According to CHGNet 0.3.0 (machine-learned potential), rocksalt tin monoarsenide (shear strain of +3.6% between the [110] and [001] directions) has a ΔE vs. the undeformed cell of 0.117 meV per atom and a shear stress of 0.044 GPa. At the PET-OMAD-S (machine-learned potential) level, AuNb3 (Pm-3n) (uniaxially strained by +3% along [110]) shows a ΔE vs. the undeformed cell of 5.856 meV per atom and a uniaxial stress σ (positive in tension) of 3.685 GPa.